orthorhombic AuCu5 (space group Cmmm), neutral Cu vacancy (site 2 of 3), Au-rich limit, 36-atom supercell / HSE06 (remark: doubtful: it includes the strain energy of another functional's geometry) / formation energy 0.83 eV
monoclinic ScPdNiSi3 (space group C2/m), In-for-Pd substitution, on 1 of 8 sublattice sites / PBEsol / density of states within about 0.4 eV of the Fermi level 0.365 states/eV per atom
triclinic AsSeS (space group P1), neutral Se vacancy (site 2 of 2), 36-atom supercell / LDA / calculated widest gap near the Fermi level 1.044 eV / calculated gap between filled and empty levels 1.044 eV
hexagonal Zr4AuGaN2 (space group P-6m2), neutral Ga-on-Zr antisite (site 1 of 2), 32-atom cell, chemical potentials of the pure elements / r²SCAN / formation energy 3.10 eV
monoclinic Ti2Ta2C3 (space group C2/m), (001) surface, 15.5 Å slab / HSE06 (remark: doubtful: it includes the strain energy of another functional's geometry) / surface energy 2.43 J/m²
hexagonal ordered W0.25Mo0.75STe (space group P-6m2), Br-for-S substitution (next to 3 Mo), on 1 of 16 sublattice sites / r2SCAN+rVV10 / lattice constant a 3.354 Å / lattice constant c 26.79 Å / mean distance from the doped site to its 3 nearest neighbours 2.652 Å / change in volume per atom 1.094 %
CsK2Li3Se3O12 (space group Imm2) / PBEsol+D3(BJ) (remark: doubtful: it includes the strain energy of another functional's geometry) / energy of mixing from CsLiSeO4 and KLiSeO4 in the F-43m structure -6.818 meV/atom
cubic Ba2RuIrGa6 (space group Fm-3m) / LDA / density of states within about 0.4 eV of the Fermi level 0.365 states/eV per atom
monoclinic MgHg3Zn2S6 (space group Cm), Se-for-S substitution (next to 2 Hg and 2 Zn), on 1 of 18 sublattice sites / r2SCAN+D3(BJ) (remark: doubtful: it includes the strain energy of another functional's geometry) / substitution energy 0.25 eV
rhombohedral BaSrBiAt (space group R3m) / PET-MAD-S 1.6 (machine-learned potential) / volume 46.0 Å³ per atom
A15 V3Ir (space group Pm-3n), Pt-for-Ir substitution, 12.5% Pt doping / vdW-DF / density of states within about 0.4 eV of the Fermi level 0.893 states/eV per atom
cubic Ra2LaOsO6 (space group Fm-3m), (110) surface, 9.1 Å slab / HSE06 (remark: not the ground state) / magnetic moment 0.30 μB per atom
AgBC4N4 (space group P-43m), Al substituting for C, 1 in 16 / PBEsol / substitution energy 3.18 eV
tetragonal YSc2Zn (space group P4/mmm), Ga-for-Zn substitution, on 1 of 8 sublattice sites / PBEsol / density of states within about 0.4 eV of the Fermi level 1.241 states/eV per atom
Zr3RuO, (110) film, about 9 Å thick (on the ordered crystal's own axes), with Hf for the outermost Zr / TASK / work function 3.02 eV
WSn3S5Se3 (space group Cm), neutral Se vacancy (site 2 of 3), 24-atom cell / r²SCAN / mean outward shift of the defect site's first shell of neighbours 0.034 Å / largest shift of a host atom 0.216 Å